Calculated properties

WSi₃ in Pmma; r2SCAN; density: 7.47 g/cm³; energy relative to competing phases: 124 meV atom⁻¹; cohesive energy: 5.60 eV atom⁻¹; DOS(EF): 0.13 per eV per atom
Zr7N8 in Cmcm; r2SCAN; density: 6.82 g/cm³; energy relative to competing phases: 9 meV atom⁻¹; cohesive energy: 7.09 eV atom⁻¹; DOS(EF): 0.20 per eV per atom
MgAl₂Se₄ in P-42m; r2SCAN+rVV10; density: 3.54 g/cm³; energy relative to competing phases: 203 meV atom⁻¹; cohesive energy: 3.82 eV atom⁻¹
Mn₂Co₃NiSi₃ in P6₃/mcm; r2SCAN; density: 7.12 g/cm³; energy relative to competing phases: 151 meV atom⁻¹; cohesive energy: 4.72 eV atom⁻¹; DOS(EF): 0.52 per eV per atom
Mo2CoNiPt3 in P21/m; r2SCAN; density: 15.13 g/cm³; energy relative to competing phases: 64 meV atom⁻¹; cohesive energy: 5.59 eV atom⁻¹; DOS(EF): 0.55 per eV per atom
ZrAs₂O₅ in P2₁/c; r2SCAN+rVV10; density: 4.86 g/cm³; energy relative to competing phases: 65 meV atom⁻¹; cohesive energy: 5.47 eV atom⁻¹
WOSe in Pmm2; r2SCAN+rVV10; density: 9.38 g/cm³; energy relative to competing phases: 163 meV atom⁻¹; cohesive energy: 5.87 eV atom⁻¹; DOS(EF): 0.11 per eV per atom
La₂FeVO₆ in C2/m; r2SCAN+U; density: 6.53 g/cm³; energy relative to competing phases: 26 meV atom⁻¹
Li₆FeCr(CO₃)₂(PO₄)₂ in Pm; r2SCAN+U; density: 2.85 g/cm³; energy relative to competing phases: 90 meV atom⁻¹
Hf₂S₅ in Cmcm; r2SCAN+rVV10; density: 5.23 g/cm³; energy relative to competing phases: 65 meV atom⁻¹; cohesive energy: 5.61 eV atom⁻¹
Co₅Cu₃Be₆ in P4/mmm; r2SCAN; density: 6.96 g/cm³; energy relative to competing phases: 46 meV atom⁻¹; cohesive energy: 4.28 eV atom⁻¹; DOS(EF): 0.40 per eV per atom
MnZrSe₃ in P4/nmm; r2SCAN+rVV10; density: 5.46 g/cm³; energy relative to competing phases: 247 meV atom⁻¹; cohesive energy: 4.58 eV atom⁻¹; DOS(EF): 0.41 per eV per atom
Sc₂Be₆C₄O in R-3m; r2SCAN; density: 3.19 g/cm³; cohesive energy: 5.80 eV atom⁻¹
NiGaTe₂ in R-3m; r2SCAN+rVV10; density: 6.93 g/cm³; cohesive energy: 3.53 eV atom⁻¹; DOS(EF): 0.427 per eV per atom
cubic perovskite rubidium lead trichloride; r2SCAN+rVV10; density: 3.75 g/cm³; energy relative to competing phases: 91 meV atom⁻¹; cohesive energy: 3.30 eV atom⁻¹
Sr₅O₄ in Pmmn; r2SCAN; density: 4.45 g/cm³; energy relative to competing phases: 33 meV atom⁻¹; cohesive energy: 4.87 eV atom⁻¹; DOS(EF): 0.13 per eV per atom